Mg3Au (0001) surface in P6_3/mmc, slab thickness = 12.7 Å by DFT (PBEsol) => mean distance to the nearest neighbour 2.738 Å, distance between the film's outermost nuclei 11.18 Å, shortest distance between two atoms 2.682 Å
Li2ReCl6 in R-3, two-dimensional structure, 1 ML by PBE+D3(BJ) => mean distance to the nearest neighbour 2.406 Å, height between the outermost atoms 2.745 Å, lattice constant a 6.167 Å
MoAlSi in P3212, (0001) surface, 6.6 Å film by DFT (PBEsol) => mean distance to the nearest neighbour 2.567 Å, distance between the film's outermost nuclei 4.574 Å, shortest distance between two atoms 2.489 Å
K2PdF4 (001) surface in I4/mmm, slab thickness = 19.2 Å by DFT (PBEsol) => mean distance to the nearest neighbour 2.249 Å, distance between the film's outermost nuclei 16.94 Å, shortest distance between two atoms 2.050 Å